Calculated properties

polar orthorhombic (Pca21) HfO2 with Mg on 3.12% of the cation sites and compensating vacancies on 1.56% of the O sites, stress-free, one quasi-random Hf31MgO63 cell, uniform polarization reversal through the tetragonal structure
functional: r2SCAN
remark: not checked against measurements
switching barrier: 69.1 meV per formula unit
energy of the reversed state relative to the start, with the dopants left in place: 9.5 meV per formula unit
spontaneous polarization (half the charge switched along c): 48.4 μC/cm²

a shorted capacitor of polar (Pca21) HfO2 (001) between SrO-ended SrVO3(001) electrodes, 8 cation planes thick, cubic perovskite SrVO3 strained to fit the film, abrupt single-domain model, polarization counted from cubic fluorite
functional: r2SCAN+rVV10
remark: not checked against measurements
lower principal strain of the electrode to fit the film (positive if tensile): -7.2 %
higher principal strain of the electrode to fit the film (positive if tensile): -3.3 %